First-principles data

HSE06 on r²SCAN geometries predicts that a Ga atom (bonded to 4 O; 3.75 Å from the defect) at interstitial H (charge -1; as H on metal; nearest metals Zn at 1.6 Å, Ga at 1.9 Å, Zn at 2.7 Å, Zn at 3.0 Å and Zn at 3.6 Å) in InGaZnO₄ (amorphous) (remark: such values missed their lab check; a learned potential made the glass; usually not the lowest form at this charge; the sign means little, as η is near 1) has a quadrupole coupling C_Q of ⁷¹Ga of -17.9 MHz.